DFT results

NbNaS6 (Cc) was studied in r2SCAN+rVV10, where its ΔHf equals -0.7 eV atom⁻¹.

Pt8GaAlGe6 (Pm) was studied in r²SCAN, where its ΔHf equals -0.6 eV atom⁻¹.

Sr2InGaO5 (Ima2) was studied in HSEsol, where its ΔHf equals -2.4 eV atom⁻¹.

Within r²SCAN, TiBa3O5 (P4/ncc) is found to have a ΔHf of -3.2 eV atom⁻¹.

Within r²SCAN, Al15CdNi29Hf15 (I-4) is found to have a ΔHf of -0.6 eV atom⁻¹.

Sn4Pt3Se4 (P1) was studied in r2SCAN+rVV10, where its ΔHf equals -0.6 eV atom⁻¹.

Within r2SCAN+rVV10, K2ZnN4 (I4/m) is found to have a ΔHf of -0.1 eV atom⁻¹.

Within r²SCAN, Hg2NiO (R3m) is found to have a ΔHf of -0.4 eV atom⁻¹.

Within r2SCAN+rVV10, SnCd4Mg10Te16 (Imm2) is found to have a ΔHf of -0.8 eV atom⁻¹.

Within r²SCAN, GdMg11FeSi11O36 (Pm) is found to have a ΔHf of -2.8 eV atom⁻¹.

Within r²SCAN, In4Pt8Hf8Sb4H (P2) (without spin polarization) is found to have a ΔHf of -0.9 eV atom⁻¹.

Within r²SCAN, LaMnBi2 (P4/nmm) is found to have a ΔHf of -0.6 eV atom⁻¹.

Within r2SCAN+rVV10, Al2GaIr4KGe (P4/nmm) is found to have a ΔHf of -0.6 eV atom⁻¹.

HfTa2O11P2F2 (Pc) was studied in r2SCAN+rVV10, where its ΔHf equals -3.1 eV atom⁻¹.

MoHg3Mg8Te12 (P1) was studied in r2SCAN+rVV10, where its ΔHf equals -0.6 eV atom⁻¹.

Cu3Te2Se (P-3m1) (without spin polarization) was studied in r²SCAN, where its ΔHf equals -0.1 eV atom⁻¹.